Computed values

RbGaHf2O6 in P4/mmm; DFT (PBEsol); CBM effective mass 0.44 m_e
C4H4N8 in P21/c, pressurized to 1.5 GPa; r2SCAN+D4; CBM effective mass 1.47 m_e
MgHg5S6 in C222; PBEsol+D3 (remark: doubtful: the gap is so narrow that the bands may be inverted); CBM effective mass 0.04 m_e
Cs2InI5 in P4/mmm; PBEsol+D3(BJ); CBM effective mass 0.43 m_e